First-principles data

r2SCAN+rVV10 run on R-3m RbLuS2(10-14) on P-3m1 SnS2(0001) finished: work of separation = 0.270 J m⁻², shortest interfacial contact distance = 3.29 Å, interfacial dipole = -0.502 eV